Q: What does r2SCAN meta-GGA give for Al4Co3Cu (Im-3m)?
A: The formation energy from the elements is -0.4 eV/atom.

Q: What does vdW-DF-cx give for defect chalcopyrite Al2HgSe4?
A: The formation energy from the elements is -0.7 eV/atom.

Task: estimate the r2SCAN meta-GGA result for LiYO2 (Pnma).
Answer: formation energy from the elements -3.2 eV/atom

Q: What does r2SCAN+D4 give for F2TeTh (I-4m2)?
A: The formation energy from the elements is -3.3 eV/atom.

Task: estimate the r2SCAN+rVV10 result for hexahydroborite (Ca[B(OH)4]2·2H2O).
Answer: formation energy from the elements -1.6 eV/atom

Task: estimate the r2SCAN meta-GGA result for KO5TeV (P21/c).
Answer: formation energy from the elements -2.0 eV/atom

Task: estimate the r2SCAN meta-GGA result for MgPd2Ga (Fm-3m).
Answer: formation energy from the elements -0.7 eV/atom

Task: estimate the r2SCAN+rVV10 result for Cd2K2O3 (P21/c).
Answer: formation energy from the elements -1.3 eV/atom